formula; space group; theory; mean atomic volume [A^3/atom]
CdHg₂Te₃; I4̄m2; PET-OMAD-S (machine-learned potential); 34.5
Zn₄AlIn₃N₄O₄; P1; DFT-r2SCAN; 13.0